DFT results

Within DFT-HSE06, interstitial H in α-Sr3(PO4)2 (R-3m) is found to have a (+/-) CTL above the VBM of 4.85 eV and a (+/-) CTL below the CBM of 2.58 eV.

Within r²SCAN with HSE06 band edges, an yttrium-on-germanium antisite (YGe) in CuY3GeSe7 (P63, #173) (optimal growth conditions for forming the defect) (remark: further charges may be stable) is found to have a formation energy in the 0 charge state with the Fermi level at the valence band maximum of 2.85 eV and a formation energy in the -1 charge state with the Fermi level at the valence band maximum of 3.14 eV.

Within DFT-r2SCAN, the (10-10) surface of MnNb3Se6 (P6322) (ending in half a plane of Nb2Se4 over MnNb2Se4) is found to have a specific surface energy of 1.14 J m⁻².

Within DFT-HSE06, a pair made of calcium at the zirconium position and tantalum at the zirconium position (CaZr–TaZr) in monoclinic ZrO2 (P21/c, #14) (remark: the host may rearrange around Ca_Zr–Ta_Zr(+1); the host may rearrange around Ca_Zr(0)) is found to have an association energy for (Ca_Zr–Ta_Zr)^{+} from Ca_Zr^{0} + Ta_Zr^{+} (isolated defects minus complex) of 0.18 eV.

Within r²SCAN with HSE06 band edges, a sulfur-on-zinc antisite (SZn) in Zn3P2S8 (P-4n2, #118) (4h site at (0, 0.5, 0.02), under the most favorable growth conditions for the defect) (remark: further charges may be stable) is found to have a formation energy in the 0 charge state with the Fermi level at the valence band maximum of 1.29 eV, a formation energy in the -1 charge state with the Fermi level at the valence band maximum of 2.81 eV and a formation energy in the -2 charge state with the Fermi level at the valence band maximum of 4.74 eV.

Within r²SCAN with HSE06 band edges, a vacant zinc site (VZn) in AlGaZn3Se6 (R3, #146) (optimal growth conditions for forming the defect) is found to have a formation energy in the +4 charge state with the Fermi level at the valence band maximum of 2.25 eV, a formation energy in the +3 charge state with the Fermi level at the valence band maximum of 1.51 eV, a formation energy in the +2 charge state with the Fermi level at the valence band maximum of 1.33 eV, a formation energy in the 0 charge state with the Fermi level at the valence band maximum of 1.36 eV, a formation energy in the -1 charge state with the Fermi level at the valence band maximum of 2.10 eV and a formation energy in the -2 charge state with the Fermi level at the valence band maximum of 3.57 eV.

Within r²SCAN+rVV10, CrAlS3 (Cmc21, #36) is found to have a M_tot (monolayer) of 3 μB per formula unit, a vertical distance between the top and bottom atoms of a layer of 6.71 Å, a centre-to-centre layer separation in the crystal of 9.20 Å and a shortest interatomic distance between layers of 3.76 Å.

The (110) surface of marcasite-type RuTe2 (Pnnm) (ending in Te over Te and 2 Ru) was studied in DFT-r2SCAN, where its specific surface energy equals 1.15 J m⁻².

Nitrogen at the oxygen position (NO) in Ba6SrZrB6O18 (R-3, #148) (Wyckoff site 18f, x = 0.04, y = 0.15, z = 0.38, optimal growth conditions for forming this defect) was studied in r²SCAN with HSE06 band edges, where its formation energy in the +1 charge state with the Fermi level at the valence band maximum equals 1.59 eV, its formation energy in the 0 charge state with the Fermi level at the valence band maximum equals 2.33 eV and its formation energy in the -1 charge state with the Fermi level at the valence band maximum equals 4.51 eV.

The (20-1) surface plane of Sn5Co2La4 (C2/m, #12) (Sn termination above La) was studied in DFT-r2SCAN, where its E_vac − EF equals 3.06 eV.

Within r²SCAN with HSE06 band edges, zirconium at the scandium position (ZrSc) in 2H-ScCuO2 (optimal growth conditions for forming the defect) is found to have a formation energy in the +1 charge state with the Fermi level at the valence band maximum of -0.26 eV, a formation energy in the 0 charge state with the Fermi level at the valence band maximum of 2.33 eV and a formation energy in the -1 charge state with the Fermi level at the valence band maximum of 4.70 eV.

A pair made of germanium at the yttrium position and a native oxygen interstitial (Ge_Y–O_i) in bixbyite Y2O3 was studied in DFT-r2SCAN, where its metastable (+/0) CTL above the VBM equals 1.55 eV and its metastable (2-/3-) CTL above the VBM equals 2.97 eV.